Calculated properties

## BiInSe2Te, 2D sheet
HSE06@PBE results
remark: doubtful
conduction band minimum below the vacuum level: 4.87 eV